Simulation summary

CuO [P42/mmc], +2.4% uniaxial strain along [001], other dimensions held | DFT (PBEsol) | bulk resistivity × MFP, basal plane 16.27 10⁻¹⁶ Ω m² | ρλ product along [001] 8.116 10⁻¹⁶ Ω m² | E_strained − E_unstrained 6.847 meV/atom | uniaxial stress σ (positive in tension) 8.395 GPa
Hg3SSe2 [Cmc21] | PET-MAD-S 1.6 (machine-learned potential) | ΔEf -0.24 eV atom⁻¹